With r2SCAN+rVV10 with HSE06 band edges, we obtain for Pna21 ZnSiN2(010) on Pnna GeAsSe(001) an Ev(film) - Ev(substrate) of -0.232 eV and an Ec(film) - Ec(substrate) of 2.37 eV.
With r2SCAN+rVV10 with HSE06 band edges, we obtain for hexagonal Si3N4(10-10) grown on BAs(110) an Ev(film) - Ev(substrate) of -1.16 eV and an Ec(film) - Ec(substrate) of 2.88 eV.
Calculations on MgS(100) grown on cubic ZnS(100), fit 2 with r2SCAN+rVV10 with HSE06 band edges yield an Ev(film) - Ev(substrate) of -0.413 eV and an Ec(film) - Ec(substrate) of 0.0172 eV.
With r2SCAN+rVV10 with HSE06 band edges, we obtain for KCl(100) grown on BAs(110) an Ev(film) - Ev(substrate) of -1.89 eV and an Ec(film) - Ec(substrate) of 2.95 eV.